{"compound": "K2TlBr3", "space_group": "Immm", "system": "(010) surface, 6.5 Å film", "method": "PET-OMat-S (machine-learned potential)", "E_surf [J/m^2]": 0.08}
{"compound": "monoclinic TiZr₂GeO₈", "space_group": "#12", "method": "DD-RSH-CAM", "computed maximum bandgap in the neighbourhood of the Fermi energy [eV]": 4.313, "computed HOMO-LUMO gap [eV]": 4.313}